{"compound": "face-centered cubic Ar", "system": "at a pressure of 3 GPa", "method": "r²SCAN+D3(BJ)", "electron effective mass m* [mₑ]": 0.49, "experiment": "Ar (solid, Fm-3m) at ambient pressure: electron mass 0.5 m_e (from Wannier series of Xe impurity, impurity exciton spectra)"}
{"compound": "AsB5P2Sb2", "space_group": "Imm2", "method": "r²SCAN", "electron effective mass m* [mₑ]": 0.37}